A 2D slab of trigonal WSeTe [#164] (3 ML) was studied in rev-vdW-DF2, where its mean distance to the closest neighbouring atom equals 2.616 Å, its height difference Δz between the highest and lowest atoms equals 17.15 Å and its average layer-to-layer distance equals 6.821 Å.

In experiments on NbC (Fm-3m), the work function is 4.02 eV (298 K). cubic NbC (110) [#216] (film thickness 6.8 Å) was studied in DFT-PBE, where its WF equals 3.93 eV.

trigonal TaMoN2 [#156] was studied in DFT-PBEsol, where its DOS within ~0.2 eV of EF equals 0.626 states/eV per atom, its avg. Fermi velocity vF equals 3.020 10⁵ m/s, its G_VRH equals 53.81 GPa, its isotropic Young's modulus in the Voigt–Reuss–Hill (VRH) scheme equals 151.1 GPa, its single-crystal elastic constant C11 equals 342.7 GPa and its single-crystal elastic constant C12 equals 143.2 GPa.

hexagonal Hf3Sb2S3 [#189] was studied in DFT-PBEsol, where its cell length a equals 7.211 Å, its lattice constant c equals 3.937 Å, its mass per unit volume equals 8.198 g/cm^3, its mean distance to the closest neighbouring atom equals 2.594 Å and its shortest interatomic contact equals 2.467 Å.

tetragonal TiZrO4 (100) [#113] (film thickness 7.2 Å) was studied in DFT-PBE, where its mean distance to the closest neighbouring atom equals 1.925 Å, its slab thickness d between the centres of the outermost atoms equals 6.805 Å and its shortest interatomic contact equals 1.821 Å.

Within PBE0@PBE, cubic perovskite CsCdF3 is found to have a calculated largest Eg near the Fermi energy of 5.966 eV and a calculated energy gap between occupied and unoccupied states of 5.966 eV.

orthorhombic Ga3PAs2 [#44] was studied in DFT-PBE, where its cell length a equals 4.008 Å, its unit cell dimension b equals 12.01 Å, its lattice constant c equals 5.658 Å, its mass per unit volume equals 4.754 g/cm^3, its mean distance to the closest neighbouring atom equals 2.421 Å and its shortest interatomic contact equals 2.389 Å.

Within WC, Cl substituting for O (site 3 of 6) in WMoO6 [Pc] (8.33% Cl) (remark: doubtful: the moment doesn't fit the electron count, so bands are partly filled on this k-mesh) is found to have a total spin magnetic moment of the cell of 0.518 Bohr magnetons and a largest local spin magnetic moment μ_spin of 0.245 Bohr magnetons.

orthorhombic Ge2N2O [#36] was studied in DFT-PBEsol, where its bulk modulus B0 equals 78 GPa.

Within SevenNet-l3i5 (machine-learned potential), tetragonal Ta2NbRu3 (110) [#123] (film thickness 6.5 Å) is found to have a surface energy per unit area of 1.83 J m-2.

trigonal SrCeO3 (11-20) [#156] (film thickness 3.9 Å) was studied in PBE+D3(BJ) (remark: doubtful: it includes the strain energy of another functional's geometry), where its surface energy per unit area equals 0.93 J m-2.

Within DFT-PBE, OsAgS3 [R3c] is found to have a DOS within ~0.4 eV of EF of 0.713 states/eV per atom.